Formula & Space group & Theory & Result \\
\hline
Mg$_{5}$VO$_{6}$ & C2/m & r²SCAN+rVV10 & enthalpy of formation -2.88 eV atom⁻¹ \\
PbGe2Si5 & R3m & hybrid DFT (HSE06) & calculated bandgap energy 0.00 eV \\
SrAu2Al3 & P6/mmm & SevenNet-l3i5 (machine-learned potential) & enthalpy of formation -0.54 eV atom⁻¹ \\
TiBiS$_{2}$ & P$\bar{6}$m2 & hybrid DFT (HSE06) & softest optical mode frequency at q = 0 (negative if unstable) 46.49 cm^-1 \\